[HSE06] Cd1 Se2 Sn1 in #123: E_form = -0.48 eV per atom
[HSE06] Cu2 In1 Rh1 in #119: E_form = -0.24 eV per atom
[PBEsol+D3(BJ)] ZnAlAsS in R3m: lowest zone-centre optic mode frequency (negative when imaginary) = 65.97 1/cm
[r2SCAN] Zr3Hf3Ge2Si in P-62m: volume per atom = 19.7 A^3/atom
[PBEsol+DMFT] 2H-MoTe2 in #194, -1.5% [0001] uniaxial strain: highest long-lived on-site d-electron moment in the paramagnetic (PM) phase = 0.000 μB, largest instantaneous d-shell magnetic moment = 1.787 μB
[HSE06] Ag1 Al1 S2 in #156: computed VBM–CBM gap = 2.84 eV [experiment: Ag1 Al1 S2 (chalcopyrite, I-42d): band gap 3.13 eV]
[r2SCAN+D4] Ba1 Br3 H3 O3 Sr2 in #146: average electron effective mass = 0.36 mₑ
[LAK] Ba2CrNbO6 in Fm-3m (remark: not the ground state): computed VBM–CBM gap = 2.13 eV